The Au_Si–B_Si center in c-Si (charge 0, spin 1, about C1 symmetry, nucleus: Au with 1 B at 2.27 Å and 3 Si at 2.47 to 2.49 Å, part of the defect, 2.27 Å from the atom with the most spin) was studied in HSE06 (remark: the ground state is unsure), where its net spin on the atom (in its Voronoi cell) equals 0.313 electrons, its net s spin on the atom (in its PAW sphere) equals 0.008 electrons, its net p spin on the atom (in its PAW sphere) equals 0.152 electrons and its net d spin on the atom (in its PAW sphere) equals 0.058 electrons.

Within PBEsol on HSE06 geometries, the N_O–H_i center in monoclinic HfO2 in P21/c (charge -1, spin 1/2, on the O site with 3 Hf at a mean 2.08 Å, about C1 symmetry, nucleus: Hf with 7 O at 2.08 to 2.25 Å, 3.26 Å from the atom with the most spin) (remark: this charge is never the stable one) is found to have a net spin on the atom (in its Voronoi cell) of 0.138 electrons.

The point defect F_C in 4H-SiC (4H polytype, charge +2, spin 1/2, on the quasi-cubic site of C, about Cs symmetry, nucleus: C with 4 Si at 1.87 to 1.89 Å, 4.55 Å from the atom with the most spin, mean of 2 alike) was studied in r2SCAN on HSE06 geometries (remark: this charge is never the stable one), where its net spin on the atom (in its Voronoi cell) equals 0.009 electrons.

Within DD-PBE0 on HSE06 geometries, the point defect Sc_Si in quartz (SiO2) in P3221 (charge 0, spin 1/2, about C1 symmetry, nucleus: Si with 4 O at 1.60 to 1.63 Å, 4.17 Å from the atom with the most spin) (remark: HSE06, which gave the structure, may spread the hole too far) is found to have a net spin on the atom (in its Voronoi cell) of 0.000 electrons.